hybrid DFT (HSE06) predicts that BiCa<sub>2</sub>I (space group R-3m, No. 166) (carriers: holes) has a smallest eigenvalue of the hole effective mass tensor (HSE06, spin-orbit interaction neglected) of 0.78 m_0, a maximum directional hole effective mass (HSE06, without spin–orbit coupling) of 1.81 m_0, an assured hole DOS mass m<sub>dh</sub> calculated with the HSE06 hybrid functional neglecting spin–orbit coupling of 1.50 m_0, a valence-band N<sub>v</sub>*K* (HSE06 hybrid functional, w/o SOC) of 1.9, an assured hole Fermi surface complexity factor (HSE06, without SOC) of 1.9 and a non-SOC HSE06 minimum direct energy separation between VB and VB−1 near the valence band top of 0.00 eV.